{"formula": "La2Ir4ZnGe3", "sg": "P-4m2", "case": "neutral Ge-on-Ir antisite (site 1 of 3), 30-atom supercell, referenced to the pure elements", "xc": "DFT-LDA", "remark": "doubtful: it includes the strain energy of another functional's geometry", "E_f [eV]": 1.30}
{"formula": "CdHgSTe", "sg": "P3m1", "case": "neutral missing S atom (site 2 of 3), 36-atom supercell, referenced to the pure elements", "xc": "PBEsol+D3(BJ)", "remark": "doubtful: it includes the strain energy of another functional's geometry", "E_f [eV]": 2.81}
{"formula": "Fr2KCdF6", "sg": "I4/m", "case": "neutral F vacancy (site 1 of 2), 30-atom cell, from the pure elements", "xc": "SG4", "remark": "doubtful: it includes the strain energy of another functional's geometry", "E_f [eV]": 0.58}
{"formula": "V2NbMoTe8", "sg": "Pmm2", "case": "neutral interstitial H atom, 24-atom supercell, referenced to the pure elements", "xc": "r²SCAN", "remark": "doubtful: it includes the strain energy of another functional's geometry", "E_f [eV]": -0.38}
{"formula": "Rb3Mn2Br7", "sg": "I4/mmm", "case": "neutral missing Br atom (site 1 of 3), 24-atom supercell, referenced to the pure elements", "xc": "r2SCAN+rVV10", "remark": "not the ground state", "E_f [eV]": 3.83}
{"formula": "Hf2MoFe3", "sg": "R-3m", "case": "neutral Mo-on-Fe antisite, 24-atom supercell, referenced to the pure elements", "xc": "GGA-PBEsol", "remark": "not the ground state", "E_f [eV]": 0.73}
{"formula": "PdBiS", "sg": "P2_13", "case": "neutral Pd-on-S antisite, 24-atom supercell, referenced to the pure elements", "xc": "rMS-RPBEl", "remark": "doubtful: it includes the strain energy of another functional's geometry", "E_f [eV]": 0.98}
{"formula": "vacancy-ordered double perovskite rubidium hexaiodotellurate", "sg": "P4/mnc", "case": "neutral missing I atom (5-fold site), 36-atom supercell, referenced to the pure elements", "xc": "r2SCAN+D4", "remark": "doubtful: it includes the strain energy of another functional's geometry", "E_f [eV]": 1.48}
{"formula": "La2Ni4AgP3", "sg": "P-4m2", "case": "neutral missing Ni atom (site 1 of 3), 30-atom supercell, referenced to the pure elements", "xc": "WC", "remark": "doubtful: it includes the strain energy of another functional's geometry", "E_f [eV]": 0.98}
{"formula": "RbO8", "sg": "P4/mmm", "case": "neutral interstitial H atom, 36-site supercell, μ_O at the O-rich limit", "xc": "r2SCAN+D3(BJ)", "remark": "doubtful: a missing or small moment may come from starting with too little spin, or none", "E_f [eV]": 2.69}
{"formula": "La2AgCu3Al4", "sg": "P-4m2", "case": "neutral La-on-Al antisite (site 1 of 3), 30-atom supercell, referenced to the pure elements", "xc": "GGA-PBEsol", "E_f [eV]": 1.61}
{"formula": "ZrCoPt2", "sg": "I4/mmm", "case": "neutral Pt-on-Co antisite, 36-atom supercell, referenced to the pure elements", "xc": "GGA-PBEsol", "E_f [eV]": -0.87}